DFT (PBEsol) run on ordered Sn0.1875Si0.3125Ge0.5 in R3m finished: elastic constant C33 = 141.8 GPa, elastic constant C44 = 38.82 GPa, Poisson's ratio (Hill average) = 0.242, Vickers hardness (empirical estimate) = 6.246 GPa, longitudinal speed of sound in a polycrystal = 5.091 km/s, transverse speed of sound in a polycrystal = 2.971 km/s